First-principles data

compound & space group & system & functional & remark & result \\
\hline
Gd2SSe2 & P-6m2 & - & MACE-MPA-0 (machine-learned potential) & without LO-TO splitting & highest optical phonon frequency at Γ 344 cm-1 \\
TiPt2S2Se4 & - & sheet & DFT (r2SCAN) & - & computed min. direct gap 0.934 eV \\